Simulation summary

harmonic transition-state theory on optB88-vdW//rev-vdW-DF2 gives the dissociation of Ir(cyclo[CCHCHCHCH])(COD)* into Ir(COD)* and cyclo[CCHCHCHCH]* on the Ir(111) surface (cod: 1,5-cyclooctadiene) (remark: the same calculation in rev-vdW-DF2 missed its lab check on barriers; the saddle has no imaginary mode on a rigid slab) a log10 of the forward rate constant in s⁻¹ at 200 °C of 7.9, a log10 of the forward rate constant in s⁻¹ at 300 °C of 8.8, a log10 of the forward rate constant in s⁻¹ at 400 °C of 9.5 and a log10 of the backward rate constant in site⁻¹ s⁻¹ at 300 °C and unit coverages of 12.4.
harmonic transition-state theory on RPBE//rev-vdW-DF2 gives SiFCH3* → CH3* + SiF* on Si-terminated CoSi2(111) a log10 of the forward rate constant in s⁻¹ at 200 °C of -2.6, a log10 of the forward rate constant in s⁻¹ at 300 °C of 0.1, a log10 of the forward rate constant in s⁻¹ at 400 °C of 1.9 and a log10 of the backward rate constant in site⁻¹ s⁻¹ at 300 °C and unit coverages of 1.0.